With hybrid DFT (HSE06), we obtain for the (Vac_{Si}–H_{i}) defect complex in alpha-quartz silicon(IV) oxide (space group P3221) (charge +1, spin 1, about C1 symmetry, nucleus: Si with 4 O at 1.58 to 1.69 Å, 3.9 Å from the atom with the most spin) (remark: the isotropic part lacks core polarization) an isotropic ²⁹Si hyperfine coupling a of -0.01 MHz and an axial ²⁹Si hyperfine coupling b (A∥ = a + 2b) of -0.31 MHz.